Computed values

Si in C2/m, No. 12, (1 0 0) slab, 10.4 Å film, hydrogen-capped
functional: r2SCAN meta-GGA
CBM depth below vacuum: 3.65 eV

NiAs-type MgTe in P63/mmc, No. 194, (10-10) slab, 18.3 Å film
functional: GGA-PBE
CBM depth below vacuum: 4.50 eV